{"formula": "Sr2Cu3O5", "sg": "Cmmm, no. 65", "case": "As atom occupying a Cu lattice site (site 1 of 2), substitution level 1/12", "xc": "r²SCAN", "lattice constant a [Å]": 3.929, "lattice constant b [Å]": 19.45, "lattice constant c [Å]": 3.520, "mean distance from the doped site to its 4 nearest neighbours [Å]": 1.894, "change in volume per atom [%]": 2.286}
{"formula": "LaPd2Al2", "sg": "P4/nmm, no. 129", "case": "Ag atom occupying a Pd lattice site (4-fold site), substitution level 1/16", "xc": "r²SCAN", "lattice constant a [Å]": 4.431, "lattice constant c [Å]": 10.10, "mean distance from the doped site to its 4 nearest neighbours [Å]": 2.601, "change in volume per atom [%]": 0.498}
{"formula": "BaSiSe3", "sg": "C2/m, no. 12", "xc": "r²SCAN", "lattice constant a [Å]": 11.44, "lattice constant b [Å]": 9.455, "lattice constant c [Å]": 5.402}
{"formula": "Ag4In5", "case": "slab cut parallel to the (100) plane, ~10 Å thick", "xc": "PBEsol", "lattice constant a [Å]": 3.279, "lattice constant b [Å]": 11.70, "mean distance to the nearest neighbour [Å]": 2.871, "height between the outermost atoms [Å]": 10.02}
{"formula": "ordered MoS0.5Se1.5", "sg": "P3m1, no. 156", "case": "As atom occupying a Se lattice site (site 2 of 3), 16.7% As doping", "xc": "r2SCAN+D3(BJ)", "lattice constant a [Å]": 3.261, "lattice constant c [Å]": 12.77, "mean distance from the doped site to its 3 nearest neighbours [Å]": 2.540, "change in volume per atom [%]": -0.868}
{"formula": "ilmenite-type calcium stannate", "case": "Au atom occupying a Sn lattice site, 12.5% Au doping", "xc": "HSE06", "lattice constant a [Å]": 5.501, "lattice constant c [Å]": 15.32, "mean distance from the doped site to its 6 nearest neighbours [Å]": 2.106, "change in volume per atom [%]": 0.158}
{"formula": "La4Sn3", "sg": "I-43d, no. 220", "case": "Ca atom occupying a La lattice site, 12.5% Ca doping", "xc": "r²SCAN", "lattice constant a [Å]": 9.820, "mean distance from the doped site to its 9 nearest neighbours [Å]": 3.536, "change in volume per atom [%]": -0.836}
{"formula": "VSn3SSe7", "sg": "Cm", "xc": "rVV10", "lattice constant a [Å]": 13.55, "lattice constant b [Å]": 3.797, "lattice constant c [Å]": 13.50, "density [g/cm³]": 5.412, "mean distance to the nearest neighbour [Å]": 2.634, "β of the conventional cell [°]": 118.8}
{"formula": "RuRhNiAl3", "sg": "P4mm, no. 99", "case": "Cd atom occupying an Al lattice site (next to 6 Al, 4 Ni and 4 Ru), substitution level 1/12", "xc": "r²SCAN", "lattice constant a [Å]": 2.994, "lattice constant c [Å]": 8.715, "mean distance from the doped site to its 14 nearest neighbours [Å]": 2.771, "change in volume per atom [%]": 1.902}
{"formula": "zinc-blende SiGe", "sg": "F-43m", "case": "Au substituting for Si, 25% Au", "xc": "r²SCAN", "lattice constant a [Å]": 5.605, "mean distance from the doped site to its 4 nearest neighbours [Å]": 2.482, "change in volume per atom [%]": 3.357}
{"formula": "ordered ZrTa0.5Nb1.5N3", "sg": "Pm, no. 6", "case": "O atom occupying a N lattice site (next to 3 Nb and 3 Zr), substitution level 1/12", "xc": "r²SCAN", "lattice constant a [Å]": 3.024, "lattice constant b [Å]": 5.599, "lattice constant c [Å]": 8.003, "mean distance from the doped site to its 6 nearest neighbours [Å]": 2.281, "change in volume per atom [%]": 0.203}
{"formula": "CrGaAl2", "sg": "I4/mmm, no. 139", "case": "Ti atom occupying a Cr lattice site, substitution level 1/8", "xc": "r²SCAN", "lattice constant a [Å]": 3.788, "lattice constant c [Å]": 8.219, "mean distance from the doped site to its 12 nearest neighbours [Å]": 2.776, "change in volume per atom [%]": 0.780}
{"formula": "Al2SiTe", "sg": "I-42d, no. 122", "case": "Ga atom occupying an Al lattice site, substitution level 1/16", "xc": "r²SCAN", "lattice constant a [Å]": 5.961, "lattice constant c [Å]": 11.89, "mean distance from the doped site to its 4 nearest neighbours [Å]": 2.596, "change in volume per atom [%]": -0.101}
{"formula": "MnFeAl2", "sg": "I-4m2", "case": "Ge substituting for Al (site 2 of 2), 1 in 18", "xc": "r²SCAN", "lattice constant a [Å]": 3.661, "lattice constant c [Å]": 7.929, "mean distance from the doped site to its 12 nearest neighbours [Å]": 2.665, "change in volume per atom [%]": -0.292}
{"formula": "AuGa5Te8", "sg": "C2, no. 5", "case": "I atom occupying a Te lattice site (site 2 of 4), substitution level 1/16", "xc": "r²SCAN", "lattice constant a [Å]": 8.765, "lattice constant b [Å]": 11.82, "lattice constant c [Å]": 8.630, "mean distance from the doped site to its 3 nearest neighbours [Å]": 2.944, "change in volume per atom [%]": 2.205}
{"formula": "Ni13Cu3", "sg": "Amm2, no. 38", "xc": "r²SCAN", "lattice constant a [Å]": 6.974, "lattice constant b [Å]": 6.985, "lattice constant c [Å]": 7.007}